Within Boltzmann equation in r²SCAN, with H's mass set to 19, matlockite-type BaHCl (temperature: 300, mass of: H, mass: 19.0) is found to have a share of the lattice thermal conductivity that is tunnelling between modes at 300 K by the Boltzmann equation in r2SCAN, with one element's mass changed of 3.12 %, a share of the heat-carrying phonons' scattering that is by four-phonon collisions at 300 K by the Boltzmann equation in r2SCAN, with one element's mass changed of 7.9 %, a free path beyond which half of the heat is carried at 300 K by the Boltzmann equation in r2SCAN, with one element's mass changed of 14.3 nm, a lattice thermal conductivity along a at 300 K by the Boltzmann equation in r2SCAN, with one element's mass changed of 3.04 W/(m K), a lattice thermal conductivity along b at 300 K by the Boltzmann equation in r2SCAN, with one element's mass changed of 3.04 W/(m K) and a lattice thermal conductivity along c at 300 K by the Boltzmann equation in r2SCAN, with one element's mass changed of 1.97 W/(m K).
Within Boltzmann equation in r²SCAN+rVV10, with Hg's mass set to 112.4, ordered Hg<sub>0.25</sub>Cd<sub>0.75</sub>Te [P-43m] (temperature: 300, mass of: Hg, mass: 112.4) is found to have a share of the lattice thermal conductivity that is tunnelling between modes at 300 K by the Boltzmann equation in r2SCAN, with one element's mass changed of 7.00 %, a share of the heat-carrying phonons' scattering that is by four-phonon collisions at 300 K by the Boltzmann equation in r2SCAN, with one element's mass changed of 39.0 %, a free path beyond which half of the heat is carried at 300 K by the Boltzmann equation in r2SCAN, with one element's mass changed of 32.0 nm, a lattice thermal conductivity along a at 300 K by the Boltzmann equation in r2SCAN, with one element's mass changed of 1.77 W/(m K), a lattice thermal conductivity along b at 300 K by the Boltzmann equation in r2SCAN, with one element's mass changed of 1.77 W/(m K) and a lattice thermal conductivity along c at 300 K by the Boltzmann equation in r2SCAN, with one element's mass changed of 1.77 W/(m K).
Within Boltzmann equation in r²SCAN, with Ca's mass set to 87.6, Ca<sub>2</sub>Hf<sub>7</sub>O<sub>16</sub> [R-3] (temperature: 300, grain: 20, mass of: Ca, mass: 87.6) is found to have a share of the lattice thermal conductivity that is tunnelling between modes at 300 K by the Boltzmann equation in r2SCAN, with one element's mass changed of 14.09 %, a share of the heat-carrying phonons' scattering that is by four-phonon collisions at 300 K by the Boltzmann equation in r2SCAN, with one element's mass changed of 5.6 %, a free path beyond which half of the heat is carried at 300 K by the Boltzmann equation in r2SCAN, with one element's mass changed of 38.2 nm, a lattice thermal conductivity along a at 300 K by the Boltzmann equation in r2SCAN, with one element's mass changed of 4.62 W/(m K), a lattice thermal conductivity along b at 300 K by the Boltzmann equation in r2SCAN, with one element's mass changed of 4.62 W/(m K) and a lattice thermal conductivity along c at 300 K by the Boltzmann equation in r2SCAN, with one element's mass changed of 4.67 W/(m K).
Within Boltzmann equation in r²SCAN, with Al's mass set to 69.7, Al2SiO5 [Pnnm] (temperature: 300, mass of: Al, mass: 69.7) is found to have a share of the lattice thermal conductivity that is tunnelling between modes at 300 K by the Boltzmann equation in r2SCAN, with one element's mass changed of 4.84 %, a share of the heat-carrying phonons' scattering that is by four-phonon collisions at 300 K by the Boltzmann equation in r2SCAN, with one element's mass changed of 7.2 %, a free path beyond which half of the heat is carried at 300 K by the Boltzmann equation in r2SCAN, with one element's mass changed of 89.0 nm, a lattice thermal conductivity along a at 300 K by the Boltzmann equation in r2SCAN, with one element's mass changed of 7.51 W/(m K), a lattice thermal conductivity along b at 300 K by the Boltzmann equation in r2SCAN, with one element's mass changed of 11.36 W/(m K) and a lattice thermal conductivity along c at 300 K by the Boltzmann equation in r2SCAN, with one element's mass changed of 12.53 W/(m K).
ZnIn2SnP4 [I-42m] (temperature: 300, mass of: Zn, mass: 115.0) was studied in Boltzmann equation in r²SCAN+rVV10, with Zn's mass set to 115, where its share of the lattice thermal conductivity that is tunnelling between modes at 300 K by the Boltzmann equation in r2SCAN, with one element's mass changed equals 0.41 %, its share of the heat-carrying phonons' scattering that is by four-phonon collisions at 300 K by the Boltzmann equation in r2SCAN, with one element's mass changed equals 15.3 %, its free path beyond which half of the heat is carried at 300 K by the Boltzmann equation in r2SCAN, with one element's mass changed equals 349.9 nm, its lattice thermal conductivity along a at 300 K by the Boltzmann equation in r2SCAN, with one element's mass changed equals 32.01 W/(m K), its lattice thermal conductivity along b at 300 K by the Boltzmann equation in r2SCAN, with one element's mass changed equals 32.01 W/(m K) and its lattice thermal conductivity along c at 300 K by the Boltzmann equation in r2SCAN, with one element's mass changed equals 31.95 W/(m K).
Within Boltzmann equation in r²SCAN+rVV10, with S's mass set to 79, ordered Cd<sub>0.5</sub>Zn<sub>0.5</sub>S [P-4m2] (temperature: 300, mass of: S, mass: 79.0) is found to have a share of the lattice thermal conductivity that is tunnelling between modes at 300 K by the Boltzmann equation in r2SCAN, with one element's mass changed of 1.00 %, a share of the heat-carrying phonons' scattering that is by four-phonon collisions at 300 K by the Boltzmann equation in r2SCAN, with one element's mass changed of 16.0 %, a free path beyond which half of the heat is carried at 300 K by the Boltzmann equation in r2SCAN, with one element's mass changed of 93.1 nm, a lattice thermal conductivity along a at 300 K by the Boltzmann equation in r2SCAN, with one element's mass changed of 9.55 W/(m K), a lattice thermal conductivity along b at 300 K by the Boltzmann equation in r2SCAN, with one element's mass changed of 9.55 W/(m K) and a lattice thermal conductivity along c at 300 K by the Boltzmann equation in r2SCAN, with one element's mass changed of 8.24 W/(m K).
Within Boltzmann equation in r²SCAN, with Be's mass set to 65, chalcopyrite BeSiAs<sub>2</sub> [I-42d] (temperature: 300, grain: 50, mass of: Be, mass: 65.0) is found to have a share of the lattice thermal conductivity that is tunnelling between modes at 300 K by the Boltzmann equation in r2SCAN, with one element's mass changed of 0.49 %, a share of the heat-carrying phonons' scattering that is by four-phonon collisions at 300 K by the Boltzmann equation in r2SCAN, with one element's mass changed of 6.6 %, a free path beyond which half of the heat is carried at 300 K by the Boltzmann equation in r2SCAN, with one element's mass changed of 223.8 nm, a lattice thermal conductivity along a at 300 K by the Boltzmann equation in r2SCAN, with one element's mass changed of 45.53 W/(m K), a lattice thermal conductivity along b at 300 K by the Boltzmann equation in r2SCAN, with one element's mass changed of 45.53 W/(m K) and a lattice thermal conductivity along c at 300 K by the Boltzmann equation in r2SCAN, with one element's mass changed of 43.35 W/(m K).
Within Boltzmann equation in r²SCAN, with Zn's mass set to 9, ZnBe3Se4 [P-43m] (temperature: 300, mass of: Zn, mass: 9.0) is found to have a share of the lattice thermal conductivity that is tunnelling between modes at 300 K by the Boltzmann equation in r2SCAN, with one element's mass changed of 0.54 %, a share of the heat-carrying phonons' scattering that is by four-phonon collisions at 300 K by the Boltzmann equation in r2SCAN, with one element's mass changed of 7.9 %, a free path beyond which half of the heat is carried at 300 K by the Boltzmann equation in r2SCAN, with one element's mass changed of 115.9 nm, a lattice thermal conductivity along a at 300 K by the Boltzmann equation in r2SCAN, with one element's mass changed of 52.68 W/(m K), a lattice thermal conductivity along b at 300 K by the Boltzmann equation in r2SCAN, with one element's mass changed of 52.68 W/(m K) and a lattice thermal conductivity along c at 300 K by the Boltzmann equation in r2SCAN, with one element's mass changed of 52.68 W/(m K).
CuGa<sub>3</sub>As<sub>2</sub>Te<sub>2</sub> [P-4m2] (temperature: 300, grain: 20, mass of: Te, mass: 74.9) was studied in Boltzmann equation in r²SCAN+rVV10, with Te's mass set to 74.9, where its share of the lattice thermal conductivity that is tunnelling between modes at 300 K by the Boltzmann equation in r2SCAN, with one element's mass changed equals 0.71 %, its share of the heat-carrying phonons' scattering that is by four-phonon collisions at 300 K by the Boltzmann equation in r2SCAN, with one element's mass changed equals 10.8 %, its free path beyond which half of the heat is carried at 300 K by the Boltzmann equation in r2SCAN, with one element's mass changed equals 157.7 nm, its lattice thermal conductivity along a at 300 K by the Boltzmann equation in r2SCAN, with one element's mass changed equals 16.99 W/(m K), its lattice thermal conductivity along b at 300 K by the Boltzmann equation in r2SCAN, with one element's mass changed equals 16.99 W/(m K) and its lattice thermal conductivity along c at 300 K by the Boltzmann equation in r2SCAN, with one element's mass changed equals 12.10 W/(m K).
Within Boltzmann equation in r²SCAN+rVV10, with Ge's mass set to 300, Ba<sub>2</sub>GeP<sub>2</sub> [P2<sub>1</sub>/c] (temperature: 300, mass of: Ge, mass: 300.0) is found to have a share of the lattice thermal conductivity that is tunnelling between modes at 300 K by the Boltzmann equation in r2SCAN, with one element's mass changed of 4.79 %, a share of the heat-carrying phonons' scattering that is by four-phonon collisions at 300 K by the Boltzmann equation in r2SCAN, with one element's mass changed of 5.7 %, a free path beyond which half of the heat is carried at 300 K by the Boltzmann equation in r2SCAN, with one element's mass changed of 47.0 nm, a lattice thermal conductivity along a at 300 K by the Boltzmann equation in r2SCAN, with one element's mass changed of 1.71 W/(m K), a lattice thermal conductivity along b at 300 K by the Boltzmann equation in r2SCAN, with one element's mass changed of 1.58 W/(m K) and a lattice thermal conductivity along c at 300 K by the Boltzmann equation in r2SCAN, with one element's mass changed of 1.97 W/(m K).
Mg<sub>2</sub>GaPN<sub>4</sub> [Pmn2<sub>1</sub>] (temperature: 300, mass of: Ga, mass: 27.0) was studied in Boltzmann equation in r²SCAN, with Ga's mass set to 27, where its share of the lattice thermal conductivity that is tunnelling between modes at 300 K by the Boltzmann equation in r2SCAN, with one element's mass changed equals 0.52 %, its share of the heat-carrying phonons' scattering that is by four-phonon collisions at 300 K by the Boltzmann equation in r2SCAN, with one element's mass changed equals 2.0 %, its free path beyond which half of the heat is carried at 300 K by the Boltzmann equation in r2SCAN, with one element's mass changed equals 162.4 nm, its lattice thermal conductivity along a at 300 K by the Boltzmann equation in r2SCAN, with one element's mass changed equals 58.89 W/(m K), its lattice thermal conductivity along b at 300 K by the Boltzmann equation in r2SCAN, with one element's mass changed equals 42.26 W/(m K) and its lattice thermal conductivity along c at 300 K by the Boltzmann equation in r2SCAN, with one element's mass changed equals 62.43 W/(m K).
Within Boltzmann equation in r²SCAN, with Cs's mass set to 2, CsSbTeO<sub>6</sub> [Imma] (temperature: 300, mass of: Cs, mass: 2.0) is found to have a share of the lattice thermal conductivity that is tunnelling between modes at 300 K by the Boltzmann equation in r2SCAN, with one element's mass changed of 3.83 %, a share of the heat-carrying phonons' scattering that is by four-phonon collisions at 300 K by the Boltzmann equation in r2SCAN, with one element's mass changed of 8.5 %, a free path beyond which half of the heat is carried at 300 K by the Boltzmann equation in r2SCAN, with one element's mass changed of 101.6 nm, a lattice thermal conductivity along a at 300 K by the Boltzmann equation in r2SCAN, with one element's mass changed of 9.59 W/(m K), a lattice thermal conductivity along b at 300 K by the Boltzmann equation in r2SCAN, with one element's mass changed of 10.31 W/(m K) and a lattice thermal conductivity along c at 300 K by the Boltzmann equation in r2SCAN, with one element's mass changed of 9.42 W/(m K).
CaPo [Fm-3m] (temperature: 300, grain: 50, mass of: Ca, mass: 137.3) was studied in Boltzmann equation in r²SCAN, with Ca's mass set to 137.3, where its share of the lattice thermal conductivity that is tunnelling between modes at 300 K by the Boltzmann equation in r2SCAN, with one element's mass changed equals 0.73 %, its share of the heat-carrying phonons' scattering that is by four-phonon collisions at 300 K by the Boltzmann equation in r2SCAN, with one element's mass changed equals 18.2 %, its free path beyond which half of the heat is carried at 300 K by the Boltzmann equation in r2SCAN, with one element's mass changed equals 23.9 nm, its lattice thermal conductivity along a at 300 K by the Boltzmann equation in r2SCAN, with one element's mass changed equals 6.25 W/(m K), its lattice thermal conductivity along b at 300 K by the Boltzmann equation in r2SCAN, with one element's mass changed equals 6.25 W/(m K) and its lattice thermal conductivity along c at 300 K by the Boltzmann equation in r2SCAN, with one element's mass changed equals 6.25 W/(m K).
CdGaSbS [Pmn2<sub>1</sub>] (temperature: 300, mass of: S, mass: 101.3) was studied in Boltzmann equation in r²SCAN+rVV10, with S's mass set to 101.3, where its share of the lattice thermal conductivity that is tunnelling between modes at 300 K by the Boltzmann equation in r2SCAN, with one element's mass changed equals 0.90 %, its share of the heat-carrying phonons' scattering that is by four-phonon collisions at 300 K by the Boltzmann equation in r2SCAN, with one element's mass changed equals 16.8 %, its free path beyond which half of the heat is carried at 300 K by the Boltzmann equation in r2SCAN, with one element's mass changed equals 121.6 nm, its lattice thermal conductivity along a at 300 K by the Boltzmann equation in r2SCAN, with one element's mass changed equals 8.01 W/(m K), its lattice thermal conductivity along b at 300 K by the Boltzmann equation in r2SCAN, with one element's mass changed equals 6.09 W/(m K) and its lattice thermal conductivity along c at 300 K by the Boltzmann equation in r2SCAN, with one element's mass changed equals 6.89 W/(m K).
SbO<sub>2</sub>F [Cc] (temperature: 300, mass of: Sb, mass: 20.0) was studied in Boltzmann equation in r²SCAN, with Sb's mass set to 20, where its share of the lattice thermal conductivity that is tunnelling between modes at 300 K by the Boltzmann equation in r2SCAN, with one element's mass changed equals 3.00 %, its share of the heat-carrying phonons' scattering that is by four-phonon collisions at 300 K by the Boltzmann equation in r2SCAN, with one element's mass changed equals 6.0 %, its free path beyond which half of the heat is carried at 300 K by the Boltzmann equation in r2SCAN, with one element's mass changed equals 25.6 nm, its lattice thermal conductivity along a at 300 K by the Boltzmann equation in r2SCAN, with one element's mass changed equals 14.64 W/(m K), its lattice thermal conductivity along b at 300 K by the Boltzmann equation in r2SCAN, with one element's mass changed equals 10.81 W/(m K) and its lattice thermal conductivity along c at 300 K by the Boltzmann equation in r2SCAN, with one element's mass changed equals 12.82 W/(m K).
RbZnAuS<sub>2</sub> [Cccm] (temperature: 300, mass of: Rb, mass: 55.0) was studied in Boltzmann equation in r²SCAN, with Rb's mass set to 55, where its share of the lattice thermal conductivity that is tunnelling between modes at 300 K by the Boltzmann equation in r2SCAN, with one element's mass changed equals 12.37 %, its share of the heat-carrying phonons' scattering that is by four-phonon collisions at 300 K by the Boltzmann equation in r2SCAN, with one element's mass changed equals 21.2 %, its free path beyond which half of the heat is carried at 300 K by the Boltzmann equation in r2SCAN, with one element's mass changed equals 5.9 nm, its lattice thermal conductivity along a at 300 K by the Boltzmann equation in r2SCAN, with one element's mass changed equals 1.12 W/(m K), its lattice thermal conductivity along b at 300 K by the Boltzmann equation in r2SCAN, with one element's mass changed equals 0.38 W/(m K) and its lattice thermal conductivity along c at 300 K by the Boltzmann equation in r2SCAN, with one element's mass changed equals 1.18 W/(m K).